Computed values

- reaction WH2Cp2(g) + 10 O2(g) → W(s) + 10 CO2(g) + 6 H2(g): ωB97M-V with measured sublimation enthalpies (remark: this method missed its lab check) reaction enthalpy at 298 K -42.71 eV
- cubic Al [Fm-3m, no. 225], Ru_Al + N_i defect complex, supercell of 108 sites, pair distance 3.45 Å, 2 shared host neighbours, N with 4 neighbouring Al: RPBE on rescaled r2SCAN geometries (remark: not checked against measurements; may not be converged with the k-mesh) binding energy (positive if they attract) -0.033 eV
- glassy Ga2O3, O atom (bonded to 4 Ga; 2.77 Å from the defect) at interstitial H (charge -1; as H on metal; nearest metals Ga at 1.6 Å, Ga at 2.8 Å, Ga at 2.9 Å, Ga at 3.0 Å and Ga at 3.2 Å): HSE06 on r2SCAN geometries (remark: such values missed their lab check; a learned potential made the glass; usually not the lowest form at this charge) quadrupole coupling C_Q of ¹⁷O 1.90 MHz
- bulk FeF3 [R-3c], etch reaction FeF3(s) + Hhfac(g) → FeF2(hfac)(g) + HF(g): r2SCAN+rVV10 overall reaction energy per atom removed 2.12 eV
- otherwise hydrogen-covered InN(0001) surface, reaction H2O(g) + C2H5* → OH* + C2H6(g) (exchange with a surface group; the molecule's H atom bonds to the surface group's C atom, and the rest of the molecule stays on the surface) at a surface In atom, H coverage of 3/4 monolayer, adjacent In-H group, surface supercell of 1.30 nm²: ωB97M-V//r2SCAN+rVV10 (remark: not checked against measurements) activation barrier (from the adsorbed state) 1.06 eV, transition-state energy (relative to the separated reactants) -0.12 eV, reverse barrier (from the adsorbed products) 1.03 eV
- clean α-Al2O3(0001), surface O atom (bonded to 3 Al, and to Ti of the adsorbate; level with the adsorbate-free surface's top heavy atom; O-Al 1.80 to 2.00 Å, O-adsorbate Ti 2.17 Å) beside intact adsorbed TiI4, areal coverage of 0.73 per square nanometer: r2SCAN on r2SCAN+rVV10 geometries (remark: partly dissociated, with a bond stretched by over 18%; at best metastable, as a reacted form is lower) Bader charge of O (ground state) -1.58 e, Bader charge of O (with the core hole, counting its charge) -0.95 e
- RuF5 + SiH4 → Ru(SiH3)F4 + HF (silylation, gas phase): ωB97X-D3(BJ) (remark: spin-contaminated; a species has a lower, rearranged form; a species is a high-lying doublet, not what would really form) reaction entropy at 298 K and 1 bar 9.9 J/(mol K)
- Ti3SiC2 [P63/mmc], Ga on Ti's site, the lowest of the inequivalent sites: DFT (r2SCAN) (remark: not checked against measurements) solution energy (against bulk Ga and bulk Ti) 3.87 eV